Calculated properties

Formula  Space group  Theory  Computed bandgap energy [eV]  expt.
tungsten hemicarbide (W₂C)  Pnnm, #58  optB88-vdW  0.00  W2C (orthorhombic, Pbcn): band gap 0 eV (metallic, no gap)